## Ti2TaSi2 [P4/mbm]
MS1 results
remark: doubtful: it includes the strain energy of another functional's geometry
ΔE_f: -0.67 eV per atom

## CdHgZnTe3 [P3m1]
LDA results
remark: doubtful: it includes the strain energy of another functional's geometry
ΔE_f: -0.28 eV per atom

## NbVAu10 [C2/m]
MACE-MPA-0 (machine-learned potential) results
remark: not the ground state
ΔE_f: 0.03 eV per atom

## Pd2AuCuSn4 [P-3m1]
PET-MAD-S 1.6 (machine-learned potential) results
ΔE_f: -0.27 eV per atom

## Mo5Sn [Cmmm]
r2SCAN results
ΔE_f: 0.17 eV per atom

## Hf2Sn3S9Se [Cm]
r2SCAN+D3(BJ) results
ΔE_f: -1.06 eV per atom

## K2OsO2F4 [C2/m]
SevenNet-0 (machine-learned potential) results
ΔE_f: -2.05 eV per atom

## Sn3SiGe [Imma]
r2SCAN results
ΔE_f: 0.12 eV per atom

## La2H4BrCl [P2/m]
vdW-DF-cx results
remark: doubtful: it includes the strain energy of another functional's geometry
ΔE_f: -1.35 eV per atom

## Au3Zn [P-6m2]
SevenNet-0 (machine-learned potential) results
ΔE_f: -0.13 eV per atom

## Au3Ag2Sn3 [P63/mcm]
PBEsol results
ΔE_f: -0.11 eV per atom

## Ti8Al3Ga3 [C2/m]
SevenNet-0 (machine-learned potential) results
ΔE_f: -0.37 eV per atom

## LaPdGa [P-62m]
optB88-vdW results
remark: doubtful: it includes the strain energy of another functional's geometry
ΔE_f: -0.83 eV per atom

## MgCdZn3Te5 [Cm]
HSE06 results
ΔE_f: -0.69 eV per atom

## Ti4TaAl5 [P4/mmm]
MS-PBEl results
remark: doubtful: it includes the strain energy of another functional's geometry
ΔE_f: -0.38 eV per atom

## PdCu5Ag3 [Imm2]
N12 results
ΔE_f: 0.02 eV per atom

## CaY2O2 [I4/mmm]
LDA results
remark: doubtful: it includes the strain energy of another functional's geometry
ΔE_f: -2.52 eV per atom

## CaNbVO6 [Cm]
HSE06 results
ΔE_f: -2.85 eV per atom

## barium pyrovanadate [C2/m]
HSE06 results
ΔE_f: -2.87 eV per atom

## Au6In2Bi3Sb [Pm]
GAM results
remark: doubtful: it includes the strain energy of another functional's geometry
ΔE_f: 0.08 eV per atom

## Sr2MnCu3As4 [P-4m2]
TM results
remark: not the ground state; doubtful: it includes the strain energy of another functional's geometry
ΔE_f: -0.55 eV per atom

## Pt7Ni2 [P-31m]
PET-OMat-S (machine-learned potential) results
ΔE_f: -0.05 eV per atom

## PtAuCuIn [I-4m2]
r2SCAN results
ΔE_f: -0.26 eV per atom

## Ga4Al2PBi2Sb3 [P1]
PET-OMat-S (machine-learned potential) results
ΔE_f: -0.08 eV per atom